[PBE0-D3(BJ)/SMD//B3LYP-D4] aqueous cleavage of the Si-Si bond of SiH3-SiH3 (a cluster model of silicon) by F⁻ with NH4⁺, 3 additional explicit water molecules, 1 M preassociated etchant, associative pathway (remark: this method missed its lab check; the change with temperature is unreliable; rough, as its top isn't a saddle): lg(k/s⁻¹) per bond from Eyring theory at 80 °C and c(preassociated etchant) = 1 mol/L = -3.5
[PBE0-D3(BJ)/SMD//B3LYP-D4 with 12 explicit outer waters] the aqueous equilibrium [Pd(H2O)4]²⁺ + NH3 ⇌ [Pd(NH3)(H2O)3]²⁺ + H2O (remark: the same calculation in ωB97M-V/SMD missed its lab check; the method's mean absolute error on like measurements is 2.2 log units; a structure keeps a stray imaginary mode): binding constant expressed as log10 K at 25 °C = 11.0
[DD-r2SCAN + one-dimensional multiphonon theory with HSE06 coupling] InGaZnO4 (IGZO) (space group P2/m, no. 10), Pt-on-Ga substitution, cation-ordered cell, M = 1 μB at charge 0, M = 0 μB at charge -1 (remark: such values missed their lab check badly, and real capture can be far faster): direct multiphonon-emission cross section for conduction-band electron capture at 300 K, q = 0 = 2.1e-14 cm²
[rev-vdW-DF2 with HSE06 band edges] InAl7N8 (space group Cm), Y on In's site, an ordered alloy, with the pure elements as reservoirs (remark: not checked against measurements): formation energy ΔEf with the Fermi level at the center of the bandgap = -2.11 eV, q minimizing the formation energy E_f(q) at EF = Eg/2 above the VBM = 0.00 e
[DFT (r2SCAN)] Hf0.5Zr0.5O2 in the tetragonal P42/nmc structure with Sc replacing 6.25% of the cations, charge-balanced by vacancies on 1.56% of the O sites, on a (111) polar-phase template at +2% epitaxial strain, in its own energetically favored orientation, one Hf15Zr15Sc2O63 quasirandom configuration (remark: the same calculation in r2SCAN+rVV10 missed its lab check; the tetragonal cell is distorted, and is tetragonal only on average): total energy difference with respect to the Pca2_1 ferroelectric film = 18.3 meV per formula unit
[ωB97M-V/SMD//B3LYP-D4 with 12 explicit outer waters plus a DLPNO-CCSD(T) correction found without them] the aqueous equilibrium [Pd(OH)2(H2O)4]²⁺ ⇌ [Pd(OH)3(H2O)3]⁺ + H⁺ (remark: the same calculation in ωB97M-V/SMD missed its lab check; the method's mean absolute error on like measurements is 1.9 log units; a structure keeps a stray imaginary mode): ionisation constant pKa at 25 °C = -0.8
[HSE06-D3(BJ)//r2SCAN+rVV10] (0001)-oriented α-Al2O3 with a hydroxylated surface, 15.3 bridge-bonded OH per nm², reaction O-AlMe2* + O3 → O-AlMe(OOOMe)* (oxidant's insertion; following O-H* + AlMe3 → O-AlMe2* + CH4; the grafted Al is bonded to one O and one OH of the surface), 1.37 nm² surface cell (remark: not checked against measurements; a barrierless path may exist; a lower path may exist; a spin crossing wasn't calculated; its electronic state is in doubt; one determinant describes ozone poorly): energy of the transition state above the separated reactants = -1.00 eV, reverse reaction barrier = 2.49 eV
[r2SCAN+rVV10] clean W(110), reaction Mo(cht)(CO)3 → Mo(cht)(CO)2* + CO* (Mo(cht)(CO)3 = tricarbonyl(cycloheptatriene)molybdenum) at a full inhibitor layer of 3-hexyne (bound by hexyne → C6H9* + ½ H2; 3.4 per nm²), 1.48 nm² supercell (remark: not checked against measurements; an unconfirmed saddle): saddle-point energy relative to the isolated reactants = 1.27 eV, ETS − EIS, with the adsorbed state as initial state (IS) = 1.90 eV, ΔE‡ shift of the TS level by the inhibitor (inhibited − uninhibited, best site on each) = 7.35 eV
[RPBE//rev-vdW-DF2] Al(CH3CH(CH2)CH3)2Cl adsorbed on Al-terminated γ-TiAl(110) (remark: the same calculation in rev-vdW-DF2 missed its lab check; some starts fell apart, so it may be short-lived): adsorption energy, with more negative values meaning stronger binding = -0.10 eV, formation energy referenced to solid Al and gas-phase CH4, HCl and H2 = 5.15 eV
[DFT (r2SCAN)] strontium-doped Hf0.5Zr0.5O2 in the polar Pca2_1 phase, Sr on 3.12% of cation sites with compensating V_O on 1.56% of O sites, (111) film with εxx = εyy = +1% in the film plane, one quasirandom Zr16Hf15SrO63 supercell, monodomain, index 1 for the long axis, index 3 for the polarization direction relative to fluorite (remark: not checked against measurements): clamped-film piezoelectric coefficient d33,f along the film normal = -2.28 pm/V
[one-shot HSE06 on r2SCAN+rVV10 orbitals and geometries] free-standing rs-MgO(100) (bulk space group Fm-3m, thickness of 8 cation layers), 2×2 lateral supercell (A = 35 Å²), top and bottom surfaces each carrying 2 H2O (remark: this method missed its lab check; sensitive to the arrangement of H; the k-mesh can miss a band edge): IP (bulk VBM, average of both sides) = 6.42 eV
[scalar-relativistic r2SCAN] isolated neutral Kr–Ru diatomic system, in the lowest electronic state located: energy of the highest occupied orbital at an internuclear distance of 1.4 Å = -4.88 eV, energy of the highest occupied orbital at an internuclear distance of 1.5 Å = -4.35 eV, energy of the highest occupied orbital at an internuclear distance of 1.6 Å = -4.26 eV, energy of the highest occupied orbital at an internuclear distance of 1.8 Å = -4.08 eV, energy of the highest occupied orbital at an internuclear distance of 2 Å = -3.86 eV, energy of the highest occupied orbital at an internuclear distance of 2.2 Å = -3.57 eV
[r2SCAN+rVV10] wurtzite GaN with B on 4.17% of the cation sites, stress-free, one quasi-random Ga46B2N48 cell, single domain (remark: not checked against measurements): e33 piezoelectric coefficient = 0.74 C m⁻², e31 piezoelectric coefficient = -0.42 C m⁻², e15 piezoelectric coefficient = -0.28 C m⁻², effective thin-film piezoelectric coefficient e31,f = -0.60 C m⁻²
[optB88-vdW//rev-vdW-DF2] Ni2Si (dinickel silicide) (space group Pnma, no. 62), (100) face, outer planes as cut: Ni/Ni/Si/Si at depths of 0.0/0.6/0.9/1.2 Å, axes: 5.0 × 3.7 × 7.0 Å (remark: not checked against measurements): work function Φ = 5.0 eV [experimental value: Ni2Si (Pnma): work function 4.94 eV]
[DFT (r2SCAN)] HfO2:Gd (6.25 cat%) in the monoclinic P21/c phase with compensating V_O on 1.56% of sites, on a (001) polar-phase template at -1% epitaxial strain, in its own energetically favored orientation, one Hf30Gd2O63 quasirandom configuration (remark: not checked against measurements): minimum pseudocubic lattice parameter = 4.999 Å, intermediate pseudocubic lattice parameter = 5.214 Å, longest pseudocubic lattice parameter = 5.354 Å
[detailed balance with unit sticking on rev-vdW-DF2] RuF3 adsorbed on the Ru(0001) surface (remark: this method missed its lab check on binding energies; some starts fell apart, so it may be short-lived): log10 k_des (s⁻¹) at 200 °C = -28.6, log10 k_des (s⁻¹) at 300 °C = -20.3, log10 k_des (s⁻¹) at 400 °C = -14.5
[scalar-relativistic PBE0] isolated neutral Al–Tc diatomic system, head-on impact, CM-frame energies, lowest electronic state obtained (remark: not checked against measurements): closest-approach distance at 1000 eV = 0.512 Å, closest-approach distance at 3000 eV = 0.3419 Å
[RPBE + transition-state theory with a kT/h prefactor] an As dangling bond (backed by one As, one Ga and one In) near the interface of Al2O3 on As-terminated In0.5Ga0.5As(001), 1.3 Å into the In0.5Ga0.5As from interface 1, the upper As-terminated (001) face of In0.5Ga0.5As against Al2O3, total charge 0, reaction: As-H → bare As + H in a nearby bond (remark: one path at one site in one model; the bonds that change differ from those named; a higher saddle may be missing; not checked against measurements): base-10 logarithm of the zero-point-corrected forward rate in s⁻¹ at 125 °C = 1.2, base-10 logarithm of the zero-point-corrected forward rate in s⁻¹ at 400 °C = 6.2, log10 of the ZPE-corrected reverse rate constant in s⁻¹ at 125 °C = 5.5, log10 of the ZPE-corrected reverse rate constant in s⁻¹ at 400 °C = 8.8
[transition-state theory on r2SCAN+rVV10] amorphous SiO2 with 4.1 OH per nm², reaction O-H* + MoO2Cl2 → O-MoO2Cl* + HCl at a full inhibitor layer of dichlorodimethylsilane (bound by SiMe2Cl2 + H* → SiC2H6Cl* + HCl; 2.8 per nm²), 1.45 nm² cell, gas at 10 Pa (remark: not checked against measurements; one patch of a glass that a learned potential made; the slab has a lower form; with estimated vibrations): log10 of the net turnover frequency in s⁻¹ at 250 °C, neglecting competing reactions = -4.9, log10 of the net turnover frequency in s⁻¹ at 400 °C, neglecting competing reactions = -4.0, log10 of the net turnover frequency in s⁻¹ at 550 °C, neglecting competing reactions = -3.4
[a collision-limit estimate on ωB97M-V//PBE0-D3(BJ)] gas-phase reaction InH2(SiH3) → InH(SiH3) + H (remark: not checked against measurements): upper bound on log10(k∞/s⁻¹) at 200 °C = -16.9, upper bound on log10(k∞/s⁻¹) at 300 °C = -11.2, upper bound on log10(k∞/s⁻¹) at 400 °C = -7.2
[rev-vdW-DF2] dissociation of adsorbed BHBr into adsorbed BBr and H on Mo(321) (remark: this method missed its lab check; the barrier may be too low, as DFT didn't follow the whole path): Ea from the adsorbed reactant = 0.41 eV
[hybrid DFT (HSE06)] skutterudite LaOs4P12, geometry optimized at the r²SCAN level: ballistic conductance per unit area across the (001) plane = 0.161 ×10¹⁵ S/m², ballistic conductance per unit area across the (110) plane = 0.168 ×10¹⁵ S/m², ballistic conductance per unit area across the (111) plane = 0.172 ×10¹⁵ S/m²
[transition-state theory on HSE06-D3(BJ)//r2SCAN+rVV10] wurtzite CoO(0001) with 5.7 bridging OH per nm² (a model of cobalt's native oxide), reaction Ru(tmm)(CO)3 → C7H5O3Ru* + H* (by C-H scission, and then H2O leaves to the gas; Ru(tmm)(CO)3 = tricarbonyl(trimethylenemethane)ruthenium) at a full inhibitor layer of acetylacetone (enol) (bound by Hacac + OH* → C5H7O2* + H2O; 2.8 per nm²), less one molecule per cell,, 1.40 nm² cell, gas at 10 Pa (remark: not checked against measurements; an unconfirmed saddle; other bonds change too; with estimated vibrations): Arrhenius activation energy Ea with the adsorbed state as initial state, T = 250 °C = 0.71 eV, log10 of the surface reaction rate constant relative to the adsorbed state, k in s⁻¹, T = 250 °C = 5.7, log10 of the back-reaction rate constant in s⁻¹ at 250 °C = 11.3, log10 of the reaction probability per surface collision at 250 °C = -8.7
[rev-vdW-DF2 with HSE06 band edges] ZrO2 (zirconium dioxide) (space group P4_2/nmc, no. 137), Ge-on-Zr substitution, atoms exchanged with reservoirs of the pure elements (remark: not checked against measurements): formation energy ΔEf with the Fermi level at the center of the bandgap = 5.98 eV, q minimizing the formation energy E_f(q) at EF = Eg/2 above the VBM = 0.00 e
[r2SCAN-D4//ωB97X-D3(BJ)] loss of H⁻ from GeH2Br2 on gas-phase electron attachment to leave neutral GeHBr2 (remark: not checked against measurements): thermochemical reaction threshold ΔE(0 K) = 2.49 eV
[RPBE-D3//r2SCAN+rVV10] HBr on an isolated monolayer of MoS2, intact molecule, surface coverage 0.72 nm^-2 (remark: not checked against measurements): Ead (negative values indicate attraction to the surface) = -0.21 eV
[DFT (r2SCAN)] monoclinic HfO2 (space group P21/c), C on O's site next to Zr on Hf's site, charge +3, at a 3-fold site of O, C1 symmetry: average distance between the defect C atom and 2 neighboring O atoms = 1.400 Å, total spin magnetic moment = 1 Bohr magnetons
[DD-r2SCAN] c-silicon, Au–In complex (Au_Si–In_Si), total magnetic moment 2 μB for q = 0 and 1 μB for q = -1 (remark: the spin is unsure; such barriers missed their lab check, and real ones can be far lower): electron capture barrier from Marcus theory (initial charge state 0) = 0.27 eV, nonradiative hole capture barrier in the Marcus approximation, charge state -1 before capture = 0.53 eV
[PBE0-D3(BJ)//ωB97X-D3(BJ)] gas-phase dissociative ionization e⁻ + SnMe3Et → SnMe2Et + CH3⁺ + 2 e⁻ (remark: not checked against measurements): thermochemical reaction threshold ΔE(0 K) = 12.87 eV
[ωB97M-V/SMD//B3LYP-D4] cleavage of the Ti–O bond by HF in water for the TiF3-OTi(OH)3 cluster model of TiO2, extra explicit waters: 3, etchant: 1 M, path: new group binds to the metal first (remark: this method missed its lab check; rough, as its top isn't a saddle; the metal has fewer neighbors than in many solids, so may react far more easily than its film; the metal may hold too few waters; ωB97M-V's barriers on metals are below measured ones; forms with a further bridge, which can be much lower, were left out): ΔG‡ component at 25 °C from the electronic energy in vacuum = 74.9 kJ mol⁻¹, solvation part of ΔG_act (continuum model, T = 25 °C) = -26.0 kJ mol⁻¹, zero-point correction to the Gibbs free energy barrier at 25 °C = -0.7 kJ mol⁻¹, thermal enthalpy contribution to the Gibbs free energy of activation at 25 °C = -0.7 kJ mol⁻¹, entropy correction (-TΔS) to the Gibbs activation energy at 25 °C = 0.2 kJ mol⁻¹
[harmonic transition-state theory on r2SCAN+rVV10//rev-vdW-DF2] surface reaction HCN_ads → CH_ads + N_ads on IrAl(110), Al/Ir termination (remark: the same calculation in rev-vdW-DF2 missed its lab check on barriers): base-10 logarithm of the forward reaction rate constant in s⁻¹ at 200 °C = -3.6, base-10 logarithm of the forward reaction rate constant in s⁻¹ at 300 °C = -0.7, base-10 logarithm of the forward reaction rate constant in s⁻¹ at 400 °C = 1.3, lg(k_rev/s⁻¹) at 300 °C, site-normalised, unit coverages = 2.3, log10 of the probability of reaction per surface impingement from the gas at 300 °C = -4.3
[r2SCAN+rVV10] a rearranged form of amorphous Si3N4 with NH2 and NH, after adsorbing 6.9 HF per nm², 1.16 nm² cell (remark: a rebuilt layer, which a real surface needn't reach; one patch of a glass that a learned potential made): mean q_Bader(Si) before modification, lifted surface Si bonded to 2 added F atoms = 3.19 e, mean Bader charge on the modified surface, lifted Si bonded to 2 added F = 3.31 e, average pre-modification Si–N bond distance over the unbroken backbonds of lifted surface Si coordinated to 2 added F = 1.717 Å, average length of the intact Si–N back bonds after surface modification (lifted surface Si bonded to 2 added F) = 1.729 Å